First-principles data

r2SCAN meta-GGA gives a H interstitial next to a Ca atom occupying a Hf lattice site in monoclinic HfO2 [P2_1/c] (q = -1) (remark: such values missed their lab check, which had only other elements) a Hf 4f XPS binding energy shift from the pristine host (initial-state approximation, one atom 3.0 Å away from the defect center) of -0.32 eV, a Hf 4f XPS binding energy shift from the pristine host (initial-state approximation, one atom 3.1 Å away from the defect center) of -0.02 eV, a Hf 4f XPS binding energy shift from the pristine host (initial-state approximation, one atom 3.3 Å away from the defect center) of -0.16 eV, a Hf 4f XPS binding energy shift from the pristine host (initial-state approximation, one atom 3.7 Å away from the defect center) of -0.38 eV and a Hf 4f XPS binding energy shift from the pristine host (initial-state approximation, one atom 3.8 Å away from the defect center) of -0.11 eV.